DFT-r2SCAN run on Ca3Ni4Si4 [I-43m], (100) surface, ending in half a plane of Ca over 2 Ni finished: average surface energy of the two slab faces = 1.36 J/m^2, mean surface stress (fxx + fyy)/2 (tension positive) = 0.9 N/m
DFT-r2SCAN run on La2Mg4CoCu(001) [Amm2], terminated by a half layer of La, with La and 2 Mg beneath and, on the other side, terminated by a half layer of La, with 2 Mg beneath finished: average surface energy of the two slab faces = 0.90 J/m^2, mean surface stress (fxx + fyy)/2 (tension positive) = 0.9 N/m
DFT-r2SCAN run on NdP5(110) [P21/m], terminated by a half layer of P, with P and P beneath and, on the other side, terminated by a half layer of P, with NdP beneath finished: average surface energy of the two slab faces = 0.80 J/m^2, mean surface stress (fxx + fyy)/2 (tension positive) = -0.1 N/m
DFT-r2SCAN run on LaPtGa2Ge [I4mm], (001) surface, ending in half a plane of La over Ge and, on the other side, ending in half a plane of La over Pt finished: average surface energy of the two slab faces = 1.46 J/m^2, mean surface stress (fxx + fyy)/2 (tension positive) = 1.2 N/m